{"compound": "CdGeTeO6", "space_group": "P-31m", "method": "HSE06+D3(BJ)", "density of states within about 0.4 eV of the Fermi level [states/eV per atom]": 0.498}
{"compound": "orthorhombic Sn", "space_group": "Cmcm", "system": "(001) plane strained biaxially by +1.5%", "method": "DFT (PBEsol)", "density of states within about 0.4 eV of the Fermi level [states/eV per atom]": 0.115, "energy relative to the unstrained cell [meV/atom]": 4.066, "mean in-plane stress, positive in tension [GPa]": 1.122}
{"compound": "hexagonal Mn3GeSn2", "space_group": "P6/mmm", "system": "spin-paired calculation", "method": "r2SCAN meta-GGA", "density of states within about 0.4 eV of the Fermi level [states/eV per atom]": 1.556, "energy relative to the ferromagnetic start [meV per Mn atom]": 894.1}
{"compound": "orthorhombic SnSTe", "space_group": "Aem2", "method": "HSE06 hybrid DFT", "remark": "doubtful: a label or description may not fit the structure that was computed", "density of states within about 0.4 eV of the Fermi level [states/eV per atom]": 0.161}
{"compound": "orthorhombic AgFeSnSe4", "space_group": "Imma", "system": "under biaxial strain of +2% in the (001) plane, other dimensions fixed", "method": "DFT (PBEsol)", "density of states within about 0.4 eV of the Fermi level [states/eV per atom]": 0.631, "spin polarisation near the Fermi level [%]": -49.41, "largest spin moment on one atom [μB]": 0.957, "energy relative to the unstrained cell [meV/atom]": 7.737, "mean in-plane stress, positive in tension [GPa]": 2.712}
{"compound": "orthorhombic Li3NpS4", "space_group": "Fmmm", "method": "PBEsol+SOC", "density of states within about 0.4 eV of the Fermi level [states/eV per atom]": 0.550, "largest spin moment on one atom [μB]": 2.116, "largest orbital moment on one atom, in size [μB]": 3.099}
{"compound": "Rh4AuMg3", "space_group": "I41/amd", "system": "at 7.5 GPa", "method": "mBEEF", "density of states within about 0.4 eV of the Fermi level [states/eV per atom]": 0.748}
{"compound": "Hf2NiCu3AlGa", "space_group": "P3m1", "system": "+2.25% biaxial strain in the (0001) plane", "method": "SCAN", "density of states within about 0.4 eV of the Fermi level [states/eV per atom]": 0.385}
{"compound": "Cu2CaGeTe4", "space_group": "Ama2", "method": "r2SCAN meta-GGA", "density of states within about 0.4 eV of the Fermi level [states/eV per atom]": 0.477}
{"compound": "Ti3B2O", "space_group": "C2/m", "method": "r2SCAN+D3(BJ)-ATM", "density of states within about 0.4 eV of the Fermi level [states/eV per atom]": 0.254}
{"compound": "orthorhombic Y4GeBiSe2", "space_group": "Imma", "system": "(001) plane strained biaxially by -2%", "method": "DFT (PBEsol)", "density of states within about 0.4 eV of the Fermi level [states/eV per atom]": 0.287, "energy relative to the unstrained cell [meV/atom]": 13.02, "mean in-plane stress, positive in tension [GPa]": -4.258}
{"compound": "tetragonal Mn3Ni", "space_group": "P-4m2", "system": "same cell size and shape as Mn3Rh", "method": "DFT (PBEsol)", "density of states within about 0.4 eV of the Fermi level [states/eV per atom]": 1.194, "largest spin moment on one atom [μB]": 2.383}
{"compound": "trigonal Sn6Pb5Si5", "space_group": "P3m1", "method": "HSE06 hybrid DFT", "density of states within about 0.4 eV of the Fermi level [states/eV per atom]": 0.167}
{"compound": "orthorhombic Ag2Zn5Al", "space_group": "Pbam", "method": "r2SCAN-L", "density of states within about 0.4 eV of the Fermi level [states/eV per atom]": 0.315}
{"compound": "tetragonal BaCaCuZn4Ge3", "space_group": "P-4m2", "system": "(001) plane strained biaxially by +3%", "method": "DFT (PBEsol)", "density of states within about 0.4 eV of the Fermi level [states/eV per atom]": 0.345, "energy relative to the unstrained cell [meV/atom]": 9.644, "mean in-plane stress, positive in tension [GPa]": 2.498}
{"compound": "orthorhombic NbMoWReSe8", "space_group": "Pmm2", "system": "(010) plane strained biaxially by +0.75%", "method": "rVV10", "density of states within about 0.4 eV of the Fermi level [states/eV per atom]": 0.468, "energy relative to the unstrained cell [meV/atom]": 1.211, "mean in-plane stress, positive in tension [GPa]": 1.270}
{"compound": "tetragonal Mg2GdLi", "space_group": "I4/mmm", "system": "same cell size and shape as Mg2GdAg", "method": "TASK", "density of states within about 0.4 eV of the Fermi level [states/eV per atom]": 0.403, "largest spin moment on one atom [μB]": 7.276}
{"compound": "tetragonal V2MnPd9", "space_group": "P4/mmm", "system": "same cell size and shape as Nb2MnPd9", "method": "HSE06 hybrid DFT", "density of states within about 0.4 eV of the Fermi level [states/eV per atom]": 0.580, "spin polarisation near the Fermi level [%]": 1.55, "largest spin moment on one atom [μB]": 4.553}
{"compound": "monoclinic VZn2", "space_group": "C2/m", "system": "same cell size and shape as VAu2", "method": "r2SCAN meta-GGA", "remark": "doubtful", "density of states within about 0.4 eV of the Fermi level [states/eV per atom]": 0.509}
{"compound": "orthorhombic Nb6Co5Cu", "space_group": "Immm", "method": "DFT (PBEsol)", "density of states within about 0.4 eV of the Fermi level [states/eV per atom]": 1.037, "spin polarisation near the Fermi level [%]": 4.36, "largest spin moment on one atom [μB]": 1.346}
{"compound": "tetragonal FeBiO4", "space_group": "I4_1/a", "system": "under 3 GPa pressure", "method": "r2SCAN meta-GGA", "density of states within about 0.4 eV of the Fermi level [states/eV per atom]": 0.237, "spin polarisation near the Fermi level [%]": 54.13, "largest spin moment on one atom [μB]": 2.723}
{"compound": "tetragonal Ca4WSnO8", "space_group": "P4/mmm", "system": "same cell size and shape as Sr4WSnO8", "method": "r2SCAN meta-GGA", "density of states within about 0.4 eV of the Fermi level [states/eV per atom]": 0.184}
{"compound": "Hf7AlC2N2", "space_group": "Pmm2", "method": "SCAN", "density of states within about 0.4 eV of the Fermi level [states/eV per atom]": 0.462}
{"compound": "tetragonal VSn4", "space_group": "I-42m", "method": "r2SCAN meta-GGA", "density of states within about 0.4 eV of the Fermi level [states/eV per atom]": 0.395}